First-principles data

With HSE06 on r²SCAN+rVV10 geometries, we obtain for a vacuum-separated Hf0.5Zr0.5O2 (010) slab containing 6 cation planes and constructed from the non-centrosymmetric orthorhombic structure (space group Pca2_1) ([001] polar axis, Hf and Zr on alternating atomic planes, H2O adsorbed on both surfaces at 1 per 27 Å² each) (remark: not checked against measurements; the bare film is only metastable; sensitive to the arrangement of H) an ionization potential change ΔI compared with the bare slab (bulk valence band top to vacuum level, both faces averaged) of -0.81 eV.
With r²SCAN+rVV10, we obtain for a vacuum-separated ZrO2 (011) slab containing 8 cation planes and constructed from the non-centrosymmetric orthorhombic structure (space group Pca2_1) (polar axis along c, 3 H2O adsorbed on each surface and 1 H⁺ transferred from the positive to the negative surface per 38 Å² cell) (remark: not checked against measurements; the bare film is only metastable; some molecules are loosely bound and turn easily; sensitive to the arrangement of H) an ionization potential change ΔI compared with the bare slab (bulk valence band top to vacuum level, both faces averaged) of 0.21 eV.
With r²SCAN+rVV10, we obtain for a vacuum-separated HfO2 (010) slab containing 6 cation planes and constructed from the non-centrosymmetric orthorhombic structure (space group Pca2_1) (c-axis polarization, 1 HCl added to each side of the slab, in-plane cell area 26 Å²) (remark: not checked against measurements; the bare film is only metastable; sensitive to the arrangement of H) an ionization potential change ΔI compared with the bare slab (bulk valence band top to vacuum level, both faces averaged) of 0.68 eV.